{"formula": "Sr2NiCuAs2", "sg": "P-6m2", "xc": "r2SCAN", "remark": "doubtful", "density of states within about 0.4 eV of the Fermi level [states/eV per atom]": 0.371}
{"formula": "Ca3Cu6As3Sb2P", "sg": "P31m", "xc": "HSE06", "density of states within about 0.4 eV of the Fermi level [states/eV per atom]": 0.425}